Simulation summary

WMoRu5Cu (Amm2), in the WMoRu5Ag lattice; HISS+SOC; density of states within about 0.2 eV of the Fermi energy: 0.490 states/eV per atom
Ga2TeS (R3m); PBEsol; density of states within about 0.2 eV of the Fermi energy: 0.261 states/eV per atom; Fermi velocity averaged over the Fermi surface: 7.076 10⁵ m/s
Cd2Ge2AsP3 (C2), ε_[100] = +2%, uniaxial; vdW-DF-cx; cell volume per atom: 23.6 Å^3/atom
Pb4CoCuAg2N2 (I4/mmm); HSE06 (remark: without LO-TO splitting); ω_max(Γ): 959 1/cm
Li4Co (I4/m); HSE06; cell volume per atom: 16.3 Å^3/atom
ZrTa2W3 (P4/mmm); HSE06; formation energy from the elements: 0.07 eV atom⁻¹
CsRb3Br3I (Amm2); r²SCAN (remark: doubtful); directionally averaged hole effective mass (harmonic mean): 1.946 m_0
CaScSe2 (P4/mmm); PBEsol; direction-averaged ρλ: 17.09 10⁻¹⁶ Ω m²; ρλ figure of merit for basal-plane transport: 16.68 10⁻¹⁶ Ω m²; ρ_0 × λ (∥ c): 17.98 10⁻¹⁶ Ω m²; ν_VRH: 0.235; longitudinal acoustic velocity (polycrystalline average): 5.279 km/s; transverse acoustic velocity v_T in polycrystalline form: 3.106 km/s
Ba2SrCaO4 (P2/m); PBEsol; electron effective mass m*: 0.52 m_0
Mo2AlC (R-3m); r²SCAN; lowest ω_opt(Γ) (< 0 if imaginary): 141.3 1/cm
Ba3La3AlGa2Si3 (C2); rVV10; density of states within about 0.4 eV of the Fermi energy: 0.772 states/eV per atom
MgHfF6 (Fm-3m); HSE06; calculated minimum direct energy gap: 9.758 eV